First-principles data

HSE06 run on BiSbTe3 (P2/m), point defect B_Bi, ordered alloy (remark: a further charge may be stable; this method missed its lab check) finished: only thermodynamically stable charge state = 0.00 e
r2SCAN+rVV10 with HSE06 band edges run on wurtzite CdS (P63mc), Te on S's site finished: only thermodynamically stable charge state = 0.00 e
HSE06 run on ordered In0.5Al0.5P (P-4m2), point defect Sc_Al finished: only thermodynamically stable charge state = 0.00 e
r2SCAN with HSE06 band edges run on ordered ZnSe0.25S0.75 (P-43m), point defect Mg_Zn, ordered alloy finished: only thermodynamically stable charge state = 0.00 e
DD-RSH-CAM run on ordered Ga0.75Al0.25P (P-43m), point defect Y_Al, ordered alloy finished: only thermodynamically stable charge state = 0.00 e
DD-RSH-CAM run on ordered Ga0.875Al0.125As (F-43m), point defect Er_Ga, ordered-alloy host, Wyckoff position 24g, coordinated by 4 As atoms (mean bond length 2.46 Å) finished: only thermodynamically stable charge state = 0.00 e
DD-RSH-CAM run on rock-salt lead selenide (Fm-3m), point defect O_Se (remark: this method missed its lab check) finished: only thermodynamically stable charge state = 0.00 e
DD-RSH-CAM run on anatase TiO2 (I41/amd), Hf on Ti's site (remark: a further charge may be stable) finished: only thermodynamically stable charge state = 0.00 e